DFT results

With HSE06, we obtain for tetragonal Na2HgSiSe4 [I-42m] a me* of 0.19 mₑ.

With PBEsol, we obtain for cubic Ba2AlTaO6 [Fm-3m] a me* of 0.84 mₑ.

Calculations on trigonal CaRe2O8 [P-3m1] with r²SCAN+D3(BJ) yield a me* of 1.84 mₑ.

Calculations on rhombohedral CsRb2Au3Bi2 [R-3m] with PBEsol+D3 yield a me* of 0.31 mₑ.

Calculations on monoclinic Cd6SeS3Te2 [C2] with BEEF-vdW yield a me* of 0.07 mₑ.

Calculations on ScInN2 [P3m1] with r²SCAN yield a me* of 0.22 mₑ.

With PBEsol, we obtain for rhombohedral SbInSe3 [R3c] (remark: doubtful) a me* of 0.54 mₑ.

Calculations on kesterite Ag2ZnSiS4 with r²SCAN+SOC yield a me* of 0.22 mₑ.

With PBEsol, we obtain for rhombohedral Ga3Al2P4As [R3m] a me* of 0.35 mₑ.

With r²SCAN+D3(BJ)-ATM, we obtain for monoclinic CsAuTeSe2 [C2/c] a me* of 0.36 mₑ.

With r²SCAN, we obtain for monoclinic Mg2Zn2STe3 [Cm] a me* of 0.21 mₑ.

Calculations on tetragonal CaAl2Te4 [P4/nbm] with WC (remark: doubtful) yield a me* of 0.24 mₑ.

With r²SCAN, we obtain for tetragonal Sr4PbTe5 [I4/m] (remark: doubtful) a me* of 0.22 mₑ.

With HSE06, we obtain for orthorhombic InAl4P5 [Imm2] (remark: doubtful) a me* of 0.34 mₑ.

With PBEsol, we obtain for monoclinic ScBS3 [C2/m] (remark: doubtful: two programs disagree under PBEsol) a me* of 2.17 mₑ.

Calculations on monoclinic Cd2Si2P3As [C2] with TASK yield a me* of 0.35 mₑ.

Calculations on triclinic TlHSe [P-1] with HSE06+D3(BJ) yield a me* of 0.24 mₑ.

Calculations on monoclinic Zn2Pb2SeS3 [Pm] with OFR2 yield a me* of 0.46 mₑ.

With PBEsol, we obtain for tetragonal MgY2ZrN4 [I-42m] a me* of 0.81 mₑ.

Calculations on MgCdZn4Se6 [Pmm2] with r²SCAN yield a me* of 0.14 mₑ.

With LDA, we obtain for rhombohedral RbLaO2 [R-3m] a me* of 0.65 mₑ.

Calculations on CsRbCaCl4 [I4mm] with LDA yield a me* of 0.40 mₑ.

Calculations on trigonal HgSnSe [P3m1] with optPBE-vdW yield a me* of 0.25 mₑ.

Calculations on monoclinic Na2Li2TiO4 [C2/m] with TASK (remark: doubtful) yield a me* of 1.91 mₑ.

With r²SCAN+rVV10, we obtain for orthorhombic Al3TaO7 [C2221] a me* of 1.09 mₑ.

With r²SCAN, we obtain for BaAu2GeSe4 [I222] a me* of 0.47 mₑ.

With PBEsol, we obtain for rhombohedral Be3Zn2S5 [R3m] a me* of 0.40 mₑ.

Calculations on La2Al2SeS3 [Pm] with PBEsol yield a me* of 0.59 mₑ.

Calculations on orthorhombic ScSbO4 [Cmmm] with HSE06 yield a me* of 0.35 mₑ.

With PBEsol, we obtain for In3Ga4P6As [R3m] a me* of 0.07 mₑ.

With PBEsol, we obtain for Be3Zn5S8 [P3m1] a me* of 0.25 mₑ.

Calculations on cubic NaKHgTe [F-43m] with MS-B86bl yield a me* of 0.31 mₑ.